Calculated properties

- ZrNbCSi [R3m, #160]: PET-OMat-S (machine-learned potential) volume 15.3 A^3/atom
- TiF2Br2 [Cmmm, #65], biaxially strained by +0.8% in the (010) plane: optB88-vdW volume 24.7 A^3/atom
- Ga3InN4 [Cm, #8]: GGA-PBE a 12.20 Å, unit-cell parameter b 3.302 Å, c-axis length 5.742 Å, mass per unit volume 6.170 g/cm^3, average nearest-neighbour interatomic distance 1.990 Å, β (conventional cell) 117.8 °
- cubic CdS [F-43m, #216], biaxially strained by -0.75% in the (111) plane: WC calculated smallest valence-to-conduction band gap at the same k-point 0.966 eV; vs experiment: unstrained CdS (sphalerite, F-43m): band gap 2.42 eV (298 K)